Simulation summary

r2SCAN gives the (001) surface of Li3La2(BO3)3 in P21/c a surface formation energy of 0.96 J/m2.

r2SCAN predicts that the monoclinic La2Si3O9 (100) surface in C2/c has a surface formation energy of 0.49 J/m2.

r2SCAN gives the trigonal LiGdCu2Sb2 (01-13) surface in P3m1 a surface formation energy of 0.68 J/m2.

r2SCAN predicts that the rhombohedral Sc2MgN (10-14) surface in R-3m has a surface formation energy of 1.16 J/m2.

r2SCAN predicts that the triclinic MgSb4O8 (001) surface in P1 (remark: may be polar) has a surface formation energy of 0.25 J/m2.

r2SCAN gives the orthorhombic MgCdSeS (100) surface in Pca21 a surface formation energy of 0.47 J/m2.

r2SCAN gives the tetragonal Ba2CuWO6 (101) surface in I4/mmm (remark: may be polar) a surface formation energy of 1.02 J/m2.

r2SCAN gives the (311) surface of HfTaV4 in F-43m a surface formation energy of 2.32 J/m2.

r2SCAN predicts that the orthorhombic Y3CuGe3 (110) surface in Imm2 has a surface formation energy of 1.06 J/m2.

r2SCAN predicts that the (210) surface plane of magnesioferrite (MgFe2O4) has a surface formation energy of 1.39 J/m2.

r2SCAN gives the monoclinic Zr8N5 (11-1) surface in C2/m a surface formation energy of 2.07 J/m2.

r2SCAN gives the monoclinic KGa(SO4)2 (101) surface in C2/m a surface formation energy of 0.39 J/m2.